When Ag₄ClI₃ in Pm3̄m, no. 221 is calculated with r2SCAN (remark: doubtful: the cell and its end members may not have kept one structure), the energy of mixing from AgCl and AgI in the Fm-3m structure is 18.92 meV/atom.
We ran vdW-DF-cx on Ag₂ClI in P4/mmm, no. 123 (remark: doubtful: it includes the strain energy of another functional's geometry) and found that its energy of mixing from AgCl and AgI in the Fm-3m structure is 21.19 meV/atom.